crystal	case	method	remark	energy of the heaped or upright form less the flat-lying form [eV]
a 4-atom In cluster on bare TiN(111), ending in Ti	unreacted with the surface	RPBE	the same calculation in r2SCAN+rVV10 missed its lab check; a larger cell may hold a lower, longer shape; the slab's magnetism may be an artefact	0.86
a 6-atom Cu cluster on Mo(110), with half a layer of O in threefold hollows (2×1)	unreacted with the surface	DFT (PBEsol)	the same calculation in r2SCAN+rVV10 missed its lab check; a larger cell may hold a lower, longer shape	0.17
a 4-atom Pt cluster on graphene	unreacted with the surface	rev-vdW-DF2	the same calculation in r2SCAN+rVV10 missed its lab check; the flat form may be barely stable, or a saddle	-1.51
adsorbed ruthenium cluster of 4 atoms on clean TaC(100)	prior to any reaction with the substrate	r2SCAN+rVV10	this method missed its lab check; its magnetic state differs between methods	0.78